Calculated properties

Crystal	Case	Functional	Remark	E − Ewz [meV per formula unit]
Ca+Ta co-substituted GaN in the zinc blende structure (cation site fractions: Ca 8.33%, Ta 4.17%)	cell and ions relaxed to zero stress, single Ga₄₂Ca₄Ta₂N₄₈ SQS cell	r²SCAN	not checked against measurements	66.3